Calculated properties

compound & symmetry & system & theory & remark & result \\
\hline
ScCr5 & C2/m & - & HSE06 & - & density of states within about 0.4 eV of the Fermi energy 0.660 states/eV per atom \\
orthorhombic Cl1 Mn1 S2 Sb1 (010) & Pnma & film 5.7 angstroms in thickness & r²SCAN+rVV10 & not the ground state & ionization potential 5.10 eV \\
V4AuCuC2 & P-6m2 & - & r²SCAN & - & atomic volume 11.8 Å3/atom \\
monoclinic Bi3 Se2 Te2 (110) & C2/m & film 8.3 angstroms in thickness & r²SCAN & - & conduction band minimum below the vacuum level 4.20 eV \\
Au3Cu2 & Fmmm & - & EAM (force field) & - & bulk modulus K 136 GPa \\
cristobalite-type germanium dioxide & P4_12_12 & Cu_Ge defect, sublattice concentration 1/8 & HSE06 & - & a 5.087 angstrom; lattice constant c 7.216 angstrom; doped-site bond distance d_avg, averaged over the 4 nearest neighbours 1.801 angstrom; ΔV_atom/V_atom -0.336 % \\
trigonal N1 O1 Ti6 & P-31c & - & r²SCAN+D3(BJ) & doubtful: it includes the strain energy of another functional's geometry & ΔHf -1.34 eV atom⁻¹ \\
tetragonal Co3 Cu4 (100) & I4mm & film 3.7 angstroms in thickness & r²SCAN & - & vacuum work function 4.27 eV \\
rhombohedral Cu1 K5 Sb2 & R-3m & Ni_Cu defect, sublattice concentration 1/4 & r²SCAN & - & a 5.936 angstrom; lattice constant c 28.07 angstrom; doped-site bond distance d_avg, averaged over the 2 nearest neighbours 2.455 angstrom; ΔV_atom/V_atom -0.226 % \\
rhombohedral Cr7 Mo6 (10-11) & R-3m & film 8.2 angstroms in thickness & HSE06 & - & density of states within about 0.2 eV of the Fermi energy 0.653 states/eV per atom \\
monoclinic Mg3 Mo1 N4 (100) & C2/m & film 9.0 angstroms in thickness & TASK & - & ionization potential 4.67 eV \\
trigonal At1 Br1 Ge1 & P3m1 & Te_At defect, sublattice concentration 1/9 & rVV10 & - & substitutional energy 1.22 eV \\
orthorhombic Mo2 Rh1 Ta3 (010) & Cmmm & film 13.4 angstroms in thickness & r²SCAN & - & E_surf 3.35 J/m2 \\
monoclinic Be2 Hg1 S4 Zn1 (010) & Cm & film 7.3 angstroms in thickness & HSE06 & - & ionization potential 6.71 eV \\
tetragonal Ba1 C2 Fe2 & I4/mmm & Mn_Fe defect, sublattice concentration 1/10 & HSE06 & - & density of states within about 0.4 eV of the Fermi energy 0.294 states/eV per atom \\
CoCu2Al & C2/m & (010) surface, 5.4 Å film & r²SCAN+rVV10 & doubtful: it includes the strain energy of another functional's geometry & E_surf 2.22 J/m2 \\
tetragonal Nb3 Si2 & P4/mbm & Cd_Nb defect (4-fold site), sublattice concentration 1/18 & TPSS & doubtful: it includes the strain energy of another functional's geometry & substitutional energy 1.40 eV \\
Ti3MoCo2 & P4/mmm & - & HSE06 & - & density of states within about 0.2 eV of the Fermi energy 0.627 states/eV per atom \\
monoclinic Bi4 Ge1 Sn1 Te8 & Cm & freestanding sheet, 1-layer slab & MACE-MPA-0+D3(BJ) (machine-learned potential) & - & ΔHf -0.16 eV atom⁻¹ \\
orthorhombic Co8 Fe2 Mn1 Ni1 & Cmm2 & Vac_Co^{0} defect (next to 11 Co and 1 Ni), simulation box of 36 atoms & r²SCAN & doubtful: the cells may differ in a second way, such as a distortion that only some of them made, so their differences needn't come from the stated change & net μ_spin per cell 72.02 μB \\
monoclinic Ga1 O5 Sr1 W1 & C2/c & Ta_W defect, sublattice concentration 1/4 & r²SCAN+D3(BJ) & doubtful: it includes the strain energy of another functional's geometry & substitutional energy -3.49 eV \\
monoclinic Ge3 Mo4 V1 & C2/c & Mo_V^{0} defect, simulation box of 32 atoms & r²SCAN+SOC & - & density of states within about 0.4 eV of the Fermi energy 0.578 states/eV per atom \\
IrCu3 & R-3m & - & vdW-DF3-opt2 & doubtful & avg. Fermi velocity vF 4.769 10⁵ m/s \\
triclinic O14 S2 Te2 Yb2 Zn1 & P-1 & Y_Yb defect, sublattice concentration 1/4 & HSE06 & doubtful; 4f levels left out & calculated largest energy gap near the Fermi level 5.889 eV \\
AgTaS3 & Cmcm & - & HSE06 & doubtful: the average over energy may be far from the value at the Fermi level itself, and can even change the other way & density of states within about 0.4 eV of the Fermi energy 0.012 states/eV per atom \\
tetragonal Al1 Ti2 W1 (110) & P4/mmm & film 9.1 angstroms in thickness & PBEsol & - & density of states within about 0.2 eV of the Fermi energy 0.967 states/eV per atom \\
cubic As1 P3 Pu4 & Pm-3m & - & r²SCAN & - & atomic volume 24.0 Å3/atom \\
Y5Ir2Ga & Fmmm & Sn substituting for Ga, 1 in 4 & BEEF-vdW & doubtful: it includes the strain energy of another functional's geometry & substitutional energy -0.48 eV \\
monoclinic Co1 Ge2 O6 Sr1 (001) & C2/c & film 7.9 angstroms in thickness & r²SCAN & - & magnetization M 0.30 μB/atom \\
tetragonal Ba1 Ge1 Ir1 & P4/nmm & - & HSE06 & - & calculated band-gap energy 0.00 eV \\
orthorhombic Al1 Mg1 Pt1 & Pnma & Vac_Mg^{0} defect, simulation box of 24 atoms & MN12-L & - & density of states within about 0.4 eV of the Fermi energy 0.359 states/eV per atom \\
trigonal Pt1 S3 Se3 Sn2 & P3m1 & Sb_Sn defect (site 2 of 2), sublattice concentration 1/8 & r²SCAN+D3(BJ) & - & substitutional energy 1.06 eV \\